Simulation summary

Crystal, Symmetry, Method, Result, expt.
NaMgAs, No. 129, r2SCAN+rVV10, calculated density 2.99 g/cm3; energy above the lowest-energy combination of other phases -96 meV per atom; cohesive energy per atom 2.79 eV atom⁻¹, -
KIr2O6, Fd-3m, PBE, calculated density 6.63 g/cm3; cohesive energy per atom 4.73 eV atom⁻¹; density of states at the Fermi level 0.84 per eV per atom, -
RbSrBi, No. 194, r2SCAN, calculated density 5.42 g/cm3; energy above the lowest-energy combination of other phases 48 meV per atom; cohesive energy per atom 2.44 eV atom⁻¹, -
Cs2CuO2, No. 71, r2SCAN, calculated density 4.58 g/cm3; energy above the lowest-energy combination of other phases 39 meV per atom; cohesive energy per atom 3.31 eV atom⁻¹, -
Ni3SiAs5, No. 10, r2SCAN, calculated density 6.71 g/cm3; cohesive energy per atom 3.90 eV atom⁻¹; density of states at the Fermi level 0.284 per eV per atom, -
rubidium hexafluorobismuthate (RbBiF6), No. 148, r2SCAN+rVV10, calculated density 5.34 g/cm3; energy above the lowest-energy combination of other phases -82 meV per atom; cohesive energy per atom 3.53 eV atom⁻¹, -
Cs3Mo2Cl9, No. 160, r2SCAN+rVV10, calculated density 3.80 g/cm3; energy above the lowest-energy combination of other phases -54 meV per atom; cohesive energy per atom 3.70 eV atom⁻¹, -
thorium nitride iodide (ThNI), No. 164, r2SCAN+rVV10, calculated density 7.44 g/cm3; energy above the lowest-energy combination of other phases 112 meV per atom; cohesive energy per atom 6.15 eV atom⁻¹, -
LiMgVF7, No. 5, r2SCAN+U, calculated density 3.24 g/cm3; energy above the lowest-energy combination of other phases 25 meV per atom, -
PbHgF8, No. 127, r2SCAN, calculated density 6.26 g/cm3; cohesive energy per atom 2.58 eV atom⁻¹, -
Mn2TiRuO6, No. 146, r2SCAN+U, calculated density 5.40 g/cm3; energy above the lowest-energy combination of other phases 47 meV per atom, -
lithium nitridoborate (Li3BN2), No. 12, r2SCAN+rVV10, calculated density 1.81 g/cm3; energy above the lowest-energy combination of other phases 18 meV per atom; cohesive energy per atom 4.42 eV atom⁻¹, "Li3BN2 (α, tetragonal, P42212): density = 1.747 g/cm³ (calculated from X-ray cell)"
YNi3Rh2Si3, No. 63, r2SCAN, calculated density 7.15 g/cm3; energy above the lowest-energy combination of other phases 45 meV per atom; cohesive energy per atom 5.59 eV atom⁻¹; density of states at the Fermi level 0.42 per eV per atom, -
Sr2YAgSe4, No. 12, r2SCAN, calculated density 5.22 g/cm3; energy above the lowest-energy combination of other phases 57 meV per atom; cohesive energy per atom 4.44 eV atom⁻¹, -
Ta2NiB2, Immm, r2SCAN, calculated density 13.36 g/cm3; cohesive energy per atom 7.32 eV atom⁻¹; density of states at the Fermi level 0.42 per eV per atom, -
NaOH·3H2O, No. 8, r2SCAN, calculated density 1.56 g/cm3; energy above the lowest-energy combination of other phases 23 meV per atom; cohesive energy per atom 3.54 eV atom⁻¹, -